r²SCAN+rVV10//rev-vdW-DF2 predicts that the dissociation of adsorbed CH₂N into adsorbed HCN and H on the Al/Rh-terminated RhAl(110) surface (remark: not checked against measurements) has a reaction energy at infinite separation of the adsorbed species of 0.12 eV.
rev-vdW-DF2 predicts that Al(CH3CH(CH2)CH3)Cp adsorbed on Al-terminated Al3Ta(110) (remark: this method missed its lab check) has a formation energy referenced to solid Al and gas-phase CH₄ and H₂ of 7.20 eV.
ωB97X-D3(BJ) gives the gas-phase reaction Si(CH3)3(NHSi(CH3)3) + cyclo[NHSiH2NHSiH2] → Si(CH3)3(cyclo[NSiH2NHSiH2]) + Si(CH3)3(NH2) (second reactant: a molecular model of a silazane ring of two Si; surface modeled: silicon nitride) (remark: a structure keeps a stray imaginary mode) a ΔS‡(298 K, 1 bar) relative to separated reactants on the singlet surface of -198.1 J/(mol K) and a ΔZPE‡ (singlet, relative to separated reactants) of 5.5 kJ/mol.
LAK ΔSCF on r²SCAN geometries predicts that a Ga atom (with a share of the trapped electrons; neighbours O at 1.86, 1.87 and 1.95 Å; nearest metal Zn at 2.64 Å; 1.52 Å from the defect) at an O vacancy (charge 0; the missing O was bonded to 1 In, 2 Ga and 1 Zn; nearest metals Ga at 1.5 Å, Zn at 1.7 Å, Ga at 2.4 Å, In at 2.5 Å and In at 3.5 Å) in InGaZnO₄ (amorphous, quench rate = 270 K/ps) (remark: not checked against measurements; a learned potential made the glass) has an EB(Ga 2p) − ⟨EB(Ga 2p, defect-free film)⟩ of -0.74 eV.
PBEsol + Landauer transport predicts that the C54 TiSi2(001) / 3 atomic planes of N-terminated rock-salt TiN(111) / bcc Mo(110) junction (listed from the bottom up, matched at 7:18:20 surface cells, strained by up to 3.1%, each crystal's close-packed rows turned from the last one's by 15° then 0°, with a the shortest axis and c the longest) (remark: the same calculation in r2SCAN missed its lab check on sharp joins of pure metals; an idealized interface; may not be converged) has a specific resistance of 3.45 fΩ m², a mean electron reflection coefficient for incidence from the bottom TiSi₂ layer of 60.1 %, an average reflection probability R for electrons incident from the upper Mo side of 82.9 % and an area-normalized Landauer conductance of 0.2075 ×10¹⁵ S/m².
rev-vdW-DF2 gives SiClI₂(ads) → SiClI(ads) + I(ads) on Si-terminated TaSi₂(10-12) (remark: not checked against measurements; the surface itself rearranges) a reaction energy at infinite separation of the adsorbed species of -0.41 eV.
r²SCAN+rVV10 gives single Hf adatom on a free-standing pristine 1H-MoS₂ monolayer (remark: this method missed its lab check) a saddle-point energy for permeation relative to the free atom of -0.31 eV and an energy of the penetration transition state referenced to bulk Hf of 6.37 eV.
r²SCAN ΔSCF gives tin incorporated on the hafnium sublattice complexed with nitrogen in an interstitial position (Sn_Hf–Nᵢ) in baddeleyite-type HfO₂ (charge +3, atom: O with 1 N at 1.43 Å and 3 Hf at 2.31 to 2.36 Å, 1.4 Å from the defect) (remark: such values missed their lab check) an O 1s BE shift referenced to the same crystallographic site in the pristine host of 2.81 eV, an O 1s core-level shift with respect to the site-averaged pristine bulk value of 3.06 eV, an initial-state contribution to the O 1s core-level shift relative to the same site in the perfect crystal of 2.66 eV and a final-state term of the O 1s CLS (referenced to the equivalent site in the defect-free bulk) of 0.15 eV.
r²SCAN+rVV10 on rescaled rev-vdW-DF2 geometries gives a layer of atomic H on the Co/Si-terminated CoSi(100) surface (10.3 H/nm²) (remark: the same calculation in rev-vdW-DF2 missed its lab check on pure metals; the slab may have a lower magnetic state; the clean slab may be magnetic; metastable, as a structure with two adatoms bonded lies lower) a mean adsorption energy per H atom (H taken from gaseous ½ H2, negative if exothermic) of -0.36 eV.
ωB97M-V//ωB97X-D3(BJ) predicts that electron-impact cracking of SbClBr₂ gas to SbClBr⁺ + Br + 2e⁻ (remark: not checked against measurements) has a thermochemical onset at 0 K of 10.90 eV.
a collision-limit estimate on r²SCAN-D4//PBE0-D3(BJ) gives the gas-phase reaction Se(iPr)Cl → SeCl + iPr (remark: not checked against measurements) an upper-bound log10 k(p→∞) at 200 °C, with k in s⁻¹ of -6.2, an upper-bound log10 k(p→∞) at 300 °C, with k in s⁻¹ of -1.8 and an upper-bound log10 k(p→∞) at 400 °C, with k in s⁻¹ of 1.3.
rev-vdW-DF2 gives CHCOH on the (10-15) surface of ruthenium a minimum bond length from adsorbed-species carbon to surface ruthenium of 2.13 angstrom, a minimum bond length from adsorbed-species hydrogen to surface ruthenium of 1.93 angstrom, an internal C-H bond length of the adsorbate of 1.18 angstrom, an internal C-C bond length of the adsorbate of 1.44 angstrom, an internal C-O bond length of the adsorbate of 1.37 angstrom and an internal O-H bond length of the adsorbate of 0.97 angstrom.
r²SCAN+rVV10 predicts that Zn-doped rocksalt Al₀.₇₅Sc₀.₂₅N with 6.25% cation substitution and charge-compensating vacancies on 2.08% of the nitrogen sites (σ = 0, single SQS configuration, Al₃₃Sc₁₂Zn₃N₄₇) has a cell volume per cation of 18.37 Å³.
r²SCAN+rVV10 predicts that non-polar orthorhombic (Pbcn) Hf0.5Zr0.5O2 with Sc on 6.25% of the cation sites, compensating vacancies on 1.56% of the O sites and uncompensated vacancies on 1.56% of the O sites (stress-free, one quasi-random Hf15Zr15Sc2O62 cell) (remark: an electronic state is unsure) has an effective CN of Sc of 5.4, an average bond length of Sc of 2.084 angstrom, an effective CN of Hf of 5.6, an average bond length of Hf of 2.072 angstrom, an effective CN of Zr of 5.7 and an average bond length of Zr of 2.093 angstrom.
HISS gives a vacancy of O in wurtzite ZnO (P63mc) (net spin 1 μB at charge +1 and 0 μB at charge 0) (remark: one charge is never the lowest (negative U); such values missed their lab check) an E_rel (q = +1, from the q = 0 geometry) of 1.30 eV, a S (q = +1, from the q = 0 geometry) of 73, an effective phonon energy at charge +1, +1/0 configuration coordinate of 16 meV, an E_rel (q = 0, from the q = +1 geometry) of 1.23 eV, a S (q = 0, from the q = +1 geometry) of 54 and an effective phonon energy at charge 0, +1/0 configuration coordinate of 20 meV.
ωB97M-V//ωB97X-D3(BJ) gives the gas-phase dissociative ionization e⁻ + Ni(CO)2(CNMe) → Ni(CO)(CNMe)⁺ + CO + 2 e⁻ (CNMe: methyl isocyanide) (remark: not checked against measurements; far from the other functionals; the double hybrid and the other functionals disagree) a thermochemical onset at 0 K of 7.35 eV.
r²SCAN predicts that the 10 non-hydroxyl O atoms (those within 4 Å of the defect) at interstitial H (charge -1; as a hydroxyl; nearest metals Zn at 2.4 Å, Zn at 2.5 Å, Zn at 2.5 Å, Zn at 2.5 Å and Zn at 2.6 Å) in amorphous In-Zn oxide (In:Zn = 1:5) (remark: not checked against measurements; a learned potential made the glass; it may ionize in a larger cell; metals trap two of the electrons, and in HSE06 such forms are almost never as stable as charge +1; without the cell's charged background, about 0.2 eV higher per unit of positive charge) has an initial-state contribution to the mean oxygen 1s binding-energy shift from the same atoms in the absence of the defect of -0.07 eV.
DD-r²SCAN gives scandium incorporated on the indium sublattice (Sc_In) in c-In₂O₃ (most favourable atomic arrangement for each defect charge) (remark: not checked against measurements) a relaxation volume at charge +1, Fermi level at the top of the valence band of 0.0 Å³ and a V_rel (q = +1, EF = CBM) of 5.7 Å³.
rev-vdW-DF2 gives the dissociation of adsorbed MoO(NH)Cl₄ into adsorbed MoO(NH)Cl₃ and Cl on Mo/N-terminated β-Mo₂N(001) (remark: this method missed its lab check) an activation energy (Ea) relative to the adsorbed reactant state of 0.04 eV.
PBE0-D3(BJ) gives the gas-phase reaction BiH2(OEt) → BiH3 + MeCHO (remark: not checked against measurements) a ΔH_298K for the reaction of 60.4 kJ/mol and a reaction entropy at a temperature of 298 K and a pressure of 1 bar of 156 J/(mol K).
optB88-vdW//rev-vdW-DF2 gives the reaction CH3OH* → CH2OH* + H* on W(110) (remark: the same calculation in rev-vdW-DF2 missed its lab check) an activation energy (Ea) relative to the adsorbed reactant state of 0.82 eV and an apparent activation barrier, referenced to the gas-phase reactant of -0.11 eV.
ωB97M-V//r²SCAN+rVV10 gives acetone adsorbed on Si0.5Ge0.5(100)-(2×1), with one H on each dimer atom (coverage 0.82 per nm², reacted: C3H7O (with H from the surface, on Si)) (remark: not checked against measurements; one random arrangement of the alloy; other products may be lower) a ΔE_ads, reactive, from the gas phase (exothermic < 0) of -1.82 eV.
ωB97M-V/C-PCM//B3LYP-D4 predicts that rupture of the Si–O bond of Si(OSiH₃)F₂-OSiH₃ (a molecular model of SiO₂) by H₂PO₄⁻-assisted water attack in aqueous medium (3 additional explicit water molecules, 1 M etchant, associative mechanism) (remark: this method missed its lab check) has a Gibbs free energy of the product complex relative to the separated reactants at 25 °C of 24.5 kJ/mol.
PBEsol + Boltzmann transport with a constant mean free path predicts that NaCl-type BiSc (after r2SCAN structural relaxation) (remark: the same calculation in r2SCAN missed its lab check; without dispersion, so weakly bound layers or chains may lie too far apart; the mean Hall coefficient's sign depends on the scattering that is assumed) has a weak-field ordinary Hall coefficient at 295 K of -4.96 ×10⁻¹⁰ m³/C.